Simulation summary

At the vdW-DF-cx level, ZnLuLi [P-62m] (remark: doubtful: it includes the strain energy of another functional's geometry) shows an energy of formation of -0.13 eV per atom. At the DFT-r2SCAN level, CuSrLiF<sub>6</sub> [P312] shows an energy of formation of -2.90 eV per atom. At the optB86b-vdW level, ZnSr<sub>2</sub>Ba [I4/mmm] (remark: doubtful: it includes the strain energy of another functional's geometry) shows an energy of formation of -0.11 eV per atom. According to DFT-HSE06, Zn<sub>2</sub>IrCd [I-4m2] (remark: doubtful: it includes the strain energy of another functional's geometry) has an energy of formation of -0.12 eV per atom.